DFT results

Q: What does r2SCAN+rVV10 give for a Sc₃InN(110) (Pm3̄m)/Bi₂Al₄O₉(010) (Pbam) stack?
A: The minimum interfacial distance is 1.91 Å and the interface dipole potential is 0.0963 eV.

Q: What does r2SCAN+rVV10 give for a CaCN₂(011̄2) (R3̄m)/Ta₃N₅(001) (Cmcm) stack?
A: The work of separation W_sep is 1.35 J/m², the minimum interfacial distance is 2.20 Å and the interface dipole potential is -1.13 eV.